Calculated properties

## TiVB2 [Amm2]
r2SCAN meta-GGA results
average atomic basin volume of titanium from Bader analysis: 8.8 Å^3
average atomic basin volume of vanadium from Bader analysis: 10.0 Å^3
average atomic basin volume of boron from Bader analysis: 10.0 Å^3